Computed values

At the r2SCAN level, Mg at the Σ7 (321)[-111] symmetric tilt grain boundary in bcc Mo (substituting on the most compressed Mo site, one solute atom per 0.93 nm²) (remark: this method missed its lab check) shows a segregation energy from a substitutional site in bulk Mo (negative if bound) of -0.12 eV. According to r2SCAN, interfacial S in the Mo(110)/Al<sub>2</sub>O<sub>3</sub>(0001) coincidence interface (alpha polymorph of Al<sub>2</sub>O<sub>3</sub>, Al-terminated) (1 solute per 0.77 nm², 11:4 surface unit cell match, twist angle 7.1°, Al<sub>2</sub>O<sub>3</sub> strain 2.4% and -3.9%) (remark: not checked against measurements; an idealized interface, with no sites tried inside the Al2O3; the cell's two interfaces act on each other across the thin layer) has a segregation energy from a substitutional site in bulk Mo (negative if bound) (most stable site) of -2.85 eV. At the r2SCAN level, Pt-segregated Mo(001)/TiN(001) coincidence interface (1 solute per 0.79 nm², 8:9 surface unit cell match, twist angle 45°, TiN strain -0.7% and -0.7%) (remark: not checked against measurements; an idealized interface, with no sites tried inside the TiN) shows a segregation energy from a substitutional site in bulk Mo (negative if bound) (most stable site) of -2.87 eV. At the r2SCAN level, W at the coincidence interface of Mo(110) with Si-terminated 3C-SiC(111) (substituting for Mo 3.1 Å from the interface plane, one solute atom per 0.84 nm², matched at 6:5 surface cells, rotated by 19.5°, SiC strained by 2.3% and 0.2%) (remark: not checked against measurements; an idealized interface, with no sites tried inside the SiC) shows a segregation energy from a substitutional site in bulk Mo (negative if bound) of 0.00 eV. At the r2SCAN level, Mo(110)/bcc-Ta(110) (coincidence interface, interfacial solute: Mn) (one solute per 0.63 nm² of interface, lattice-matched at 9:8 surface cells with a 19.5° twist, mismatch strain of 1.1% and 1.1% taken up by Ta) (remark: not checked against measurements; an idealized interface, with no sites tried inside the Ta; an atom of the conductor has entered the other material) shows a segregation energy from a substitutional site in bulk Mo (negative if bound) (most stable site) of -0.21 eV. At the r2SCAN level, Cl at the Mo(110)/TaN(0001) coincidence interface with Ta-terminated WC-type TaN (substitutional on Mo (0.9 Å from the interface plane, one solute per 1.05 nm²), 15:14 commensurate cells, misorientation 0.4°, TaN strains 1.4% and -0.7%) (remark: not checked against measurements; an idealized interface, with no sites tried inside the TaN) shows a segregation energy from a substitutional site in bulk Mo (negative if bound) of -0.48 eV. At the r2SCAN level, P at the Mo(110)/β-Si<sub>3</sub>N<sub>4</sub>(0001) coincidence interface (substitutional on Mo (1.0 Å from the interface plane, one solute per 1.05 nm²), 15:2 commensurate cells, misorientation 19.5°, Si<sub>3</sub>N<sub>4</sub> strains 3.6% and 1.5%) (remark: not checked against measurements; an idealized interface, with no sites tried inside the Si3N4) shows a segregation energy from a substitutional site in bulk Mo (negative if bound) of -0.43 eV.